Calculated properties

At the LDA level, a (010)-oriented surface of Co7Rh3 [No. 38] (12.8 Å thick) shows a magnetic moment of 1.41 Bohr magnetons per atom. According to PBEsol, Ta_Mo in HfMoSi [No. 157] (1 in every 9 substituted) has a substitution energy E_sub of 0.17 eV. At the rVV10 level, Ta_Zr in PtS6SnZr [No. 156] (1 in every 4 substituted) (remark: doubtful) shows a net spin magnetic moment per cell of 0.103 Bohr magnetons and a largest local magnetic moment (spin contribution) of 0.029 Bohr magnetons. At the HSE06 level, a (10-10)-oriented surface of Ni3Pd [No. 166] (5.2 Å thick) shows a N(E) within ~0.2 eV of EF of 0.249 states/eV per atom, a near-EF spin polarization of -9.91 % and a largest local magnetic moment (spin contribution) of 1.365 Bohr magnetons. According to r2SCAN, AlBa3O9Sb2 [No. 164] has a unit-cell parameter a of 5.750 angstrom and a cell parameter along the c axis of 7.064 angstrom. At the r2SCAN+SOC level, a (100)-oriented surface of Ag3AuBa3 [No. 12] (11.2 Å thick) shows a theoretical Eg of 0.00 eV. According to HSE06+D3, MoS6SnW [No. 8] has a theoretical lowest direct band-gap energy E_dir of 1.084 eV. According to PET-OMat-S (machine-learned potential), v_Mo^{×} (site 3 of 3) in C8CrMo3W4 [No. 38] (32-site supercell, all Δμ = 0 relative to the elemental phases) has an E_form of 5.79 eV. According to r2SCAN, N_O (2-fold site) in O4SbTa [No. 52] (3.12% N doping) has a net spin magnetic moment per cell of 1 Bohr magnetons and a largest local magnetic moment (spin contribution) of 0.685 Bohr magnetons. At the r2SCAN level, As substituting for O (site 4 of 4) in La3InO6 [Cmc21] (1 in 24) shows a substitution energy E_sub of 5.68 eV. According to HSE06+D3(BJ), v_Te^{×} (site 1 of 3) in Al4Ga4Se5Te3 [No. 156] (48-site supercell, all Δμ = 0 relative to the elemental phases) (remark: doubtful: it includes the strain energy of another functional's geometry) has an E_form of 2.45 eV. According to r2SCAN+D3(BJ), Lu substituting for Mg in Mg2SiO4 [Fd-3m] (1 in 8) has a net spin magnetic moment per cell of 1 Bohr magnetons.